1. Br1 I1 Tl2 (No. 123): SevenNet-0 (machine-learned potential) elastic constant C11 13.12 GPa, elastic constant C12 15.25 GPa, elastic constant C13 4.62 GPa, elastic constant C33 24.00 GPa, elastic constant C44 -0.93 GPa
2. Pb6 S3 Se1 Te2 (No. 156): PET-OMat-S (machine-learned potential) (remark: doubtful: it relaxed to a cell whose proportions differ from the given one's by over 8%) elastic constant C11 35.50 GPa, elastic constant C12 35.57 GPa, elastic constant C13 22.18 GPa, elastic constant C33 25.28 GPa, elastic constant C44 6.97 GPa
3. Au6GaAlH12 (R-3m): SevenNet-l3i5 (machine-learned potential) elastic constant C11 24.84 GPa, elastic constant C12 30.78 GPa, elastic constant C13 48.67 GPa, elastic constant C33 362.1 GPa, elastic constant C44 -0.87 GPa
4. BaSrO2 (R-3m), on the lattice of BaHgO2: MACE-MPA-0 (machine-learned potential) elastic constant C11 40.62 GPa, elastic constant C12 33.27 GPa, elastic constant C13 49.33 GPa, elastic constant C33 126.3 GPa, elastic constant C44 -77.33 GPa
5. As2 B4 N1 P1 (No. 160): MACE-MPA-0 (machine-learned potential) elastic constant C11 135.5 GPa, elastic constant C12 278.7 GPa, elastic constant C13 104.3 GPa, elastic constant C33 370.8 GPa, elastic constant C44 53.32 GPa
6. Sr2AgO6I (Fm-3m), on the lattice of Ba2AgO6I: DFT (PBEsol) (remark: doubtful) elastic constant C11 117.0 GPa, elastic constant C12 61.43 GPa, elastic constant C44 -16.46 GPa
7. WNbCuAl5 (P4/mmm): SevenNet-l3i5 (machine-learned potential) elastic constant C11 164.7 GPa, elastic constant C12 165.1 GPa, elastic constant C13 82.12 GPa, elastic constant C33 210.7 GPa, elastic constant C44 51.88 GPa
8. Mg1 O3 Ti1 (No. 99): DFT-LDA (remark: doubtful: the cell is unstable against strain in DFT) elastic constant C11 205.2 GPa, elastic constant C12 42.97 GPa, elastic constant C13 67.28 GPa, elastic constant C33 75.75 GPa, elastic constant C44 -202.5 GPa
9. O1 Sn1 (No. 225), at the lattice parameters of NiO: DFT (PBE) elastic constant C11 1429 GPa, elastic constant C12 533.4 GPa, elastic constant C44 -217.0 GPa
10. Al2 Pd1 (No. 225): EAM (force field) elastic constant C11 65.15 GPa, elastic constant C12 82.07 GPa, elastic constant C44 -43.91 GPa
11. Al2 Cu1 Pt1 (No. 164): EAM (force field) elastic constant C11 53.96 GPa, elastic constant C12 89.04 GPa, elastic constant C13 62.61 GPa, elastic constant C33 81.33 GPa, elastic constant C44 39.74 GPa
12. Al2 Cu1 Ni1 (No. 99): MACE-MPA-0 (machine-learned potential) elastic constant C11 100.5 GPa, elastic constant C12 126.4 GPa, elastic constant C13 91.44 GPa, elastic constant C33 255.8 GPa, elastic constant C44 78.84 GPa